At the HSE06 level, the Zn_Ga–Mn_Ga center in wurtzite GaN (P6₃mc) (charge 0, spin 3/2, about Cs symmetry, nucleus: Ga with 4 N at 1.93 to 2.00 Å, 3.18 Å from the atom with the most spin) (remark: the isotropic part lacks core polarization) shows a smallest-magnitude principal value of the ⁶⁹Ga hyperfine tensor of 17.6 MHz, an intermediate-magnitude principal value of the ⁶⁹Ga hyperfine tensor of 17.9 MHz and a principal value of A(⁶⁹Ga) with the greatest magnitude of 20.4 MHz.

At the HSE06 level, the Hᵢ–Ga_Hf center in ordered Hf₀.₅Zr₀.₅O₂ (Pc) (polar orthorhombic phase, Hf and Zr in alternate (001) planes, charge -1, spin 1/2, about C1 symmetry, nucleus: Ga with 3 O at 1.87 to 1.99 Å and 1 H at 1.90 Å, part of the defect and with the most spin) (remark: this charge is never the stable one; the isotropic part lacks core polarization) shows a smallest-magnitude principal value of the ⁶⁹Ga hyperfine tensor of 4599 MHz, an intermediate-magnitude principal value of the ⁶⁹Ga hyperfine tensor of 4603 MHz and a principal value of A(⁶⁹Ga) with the greatest magnitude of 4836 MHz.

At the HSE06 level, In on Ga's site next to Zn on Ga's site in β-Ga2O3 (C2/m) (charge 0, spin 1/2, on the Ga site with 4 O at a mean 1.84 Å and the Ga site with 6 O at a mean 2.00 Å, about Cs symmetry, nucleus: Ga with 6 O at 1.88 to 2.10 Å, 4.35 Å from the atom with the most spin, mean of 2 alike) (remark: the isotropic part lacks core polarization) shows a smallest-magnitude principal value of the ⁶⁹Ga hyperfine tensor of -3.10 MHz, an intermediate-magnitude principal value of the ⁶⁹Ga hyperfine tensor of -3.90 MHz and a principal value of A(⁶⁹Ga) with the greatest magnitude of -4.11 MHz.